DFT results

| compound | symmetry | case | functional | remark | γ$_{surf}$ [J m⁻²] |
|---|---|---|---|---|---|
| monoclinic CoPtGeSi (100) | P2$_{1}$, monoclinic | 14.4 Å film | r²SCAN | doubtful: it includes the strain energy of another functional's geometry | 0.8 |